* LiTlNd2Mo4O16 [C2/c]: r2SCAN shifted to the HSE06 gap (remark: 4f levels left out) onset of direct absorption at 1 per μm 3.88 eV, calculated onset above band gap 0.07 eV, onset of direct absorption at 10 per μm 4.48 eV, direct absorption at 589 nm 0.00 per μm, efficiency of an ideal solar cell 0.5 μm thick by direct absorption 0.1 %
* Np3Rh4P4 [Immm]: r2SCAN field gradient Vzz (Rh) -4.07 ×10²¹ V/m², field gradient's asymmetry (Rh) 0.45
* BaRh2In2 [P4/nmm]: r2SCAN width of hyperbolic range 0.00 eV, mean interband ε2 from 800 to 2500 nm 40
* Nb3RuB7 [Cmcm]: r2SCAN absorption of a small sphere in water (400 to 700 nm) 14 μm²/μm³, absorption of a small sphere in water (700 to 1350 nm) 3.1 μm²/μm³
* FeInF5 [Immm]: r2SCAN+U Neel temperature 1.6 K, mean field temperature 9.0 K, Curie Weiss temperature -12 K, magnon bandwidth 1.4 meV, fastest magnon speed 0.77 km/s, slowest magnon speed 0.10 km/s
* WRh2Zn2 [Cmmm]: r2SCAN quadrupole coupling size (Zn) 4.85 MHz, highest NQR line (Zn) 1.46 MHz
* Y4PdBi [P21/m]: r2SCAN electrons per atom (filled shells, Bi 6p) 3.8, band centre from the Fermi level (filled shells, Bi 6p) -2.94 eV
* NiSbF [Pmmn]: r2SCAN bulk modulus 101 GPa
* C4H8ClLiO2 [P212121]: r2SCAN+rVV10 quadrupole coupling size (Cl) 4.45 MHz, highest NQR line (Cl) 2.45 MHz
* C14H8Cl2CuO4 [P21/c]: r2SCAN+rVV10 shifted to the HSE06 gap onset of direct absorption at 1 per μm 2.88 eV, calculated onset above band gap 0.13 eV, onset of direct absorption at 10 per μm 3.51 eV, direct absorption at 589 nm 0.00 per μm, efficiency of an ideal solar cell 0.5 μm thick by direct absorption 5.2 %
* MnAgAu6 [Amm2]: r2SCAN largest spin moment within a sphere 4.40 μB
* BaLaAs2S6 [P21/c]: r2SCAN+rVV10 band centre from the valence band top (filled shells, As 4s) -10.37 eV, electrons per atom (filled shells, As 4p) 2.7, electrons per atom (filled shells, S 3p) 4.6, band centre from the valence band top (filled shells, S 3p) -2.71 eV